{"compound": "[Ga(H2P2O7)(H2O)4]⁺(aq)", "system": "octahedral, singlet, ligand bound by 2 phosphoryl O, protonated at phosphoryl O ×2; ligand, in any protonation state: pyrophosphate", "method": "B3LYP-D4/C-PCM with no outer waters", "highest harmonic vibrational frequency [1/cm]": 3793}
{"compound": "neutral complex [Hf(C2O4)(OH)2(H2O)3] in water", "system": "pentagonal bipyramidal, singlet, ligand bound by 2 carboxyl O; ligand, in any protonation state: oxalate", "method": "B3LYP-D4/C-PCM with no outer waters", "highest harmonic vibrational frequency [1/cm]": 3832}
{"compound": "[RuO4]⁻(aq)", "system": "tetrahedral, doublet", "method": "B3LYP-D4/C-PCM with no outer waters", "highest harmonic vibrational frequency [1/cm]": 906}
{"compound": "[Ni(C2H2N3)(H2O)5]⁺(aq)", "system": "octahedral, triplet, ligand bound by 1 ring N; ligand, in any protonation state: 1,2,4-triazole", "method": "B3LYP-D4/C-PCM with no outer waters", "highest harmonic vibrational frequency [1/cm]": 3825}
{"compound": "aqueous [WO3(C6H4O2)(H2O)]²⁻", "system": "distorted octahedral, singlet, ligand bound by 2 phenolic O; ligand, in any protonation state: catecholate", "method": "B3LYP-D4/C-PCM with no outer waters", "highest harmonic vibrational frequency [1/cm]": 3834}
{"compound": "aqueous-phase [Ru(C4H4NO2)(H2O)5]2+", "system": "octahedral, doublet, ligand bound by 1 amide N; ligand, in any protonation state: succinimidate", "method": "B3LYP-D4/C-PCM with no outer waters", "highest harmonic vibrational frequency [1/cm]": 3791}
{"compound": "aqueous [Cu(NH2OH)2(H2O)4]²⁺", "system": "octahedral, doublet, ligand bound by 1 O on N and 1 amine N, protonated at O on N and amine N; ligand, in any protonation state: hydroxylamine", "method": "B3LYP-D4/C-PCM with no outer waters", "highest harmonic vibrational frequency [1/cm]": 3843}
{"compound": "neutral complex [Mo(OH)3(H2O)3] in water", "system": "spin-3/2 octahedral complex", "method": "B3LYP-D4/C-PCM with no outer waters", "highest harmonic vibrational frequency [1/cm]": 3815}